First-principles data

Crystal	Space group	Case	Theory	Volume [Å^3/atom]
Co3 Ni1 Si8	Pm-3m, cubic	pressure: 8 GPa	SevenNet-0 (machine-learned potential)	12